{"compound": "GeBi2Te4", "system": "2D form", "method": "HSEsol", "VBM depth below vacuum [eV]": 5.63}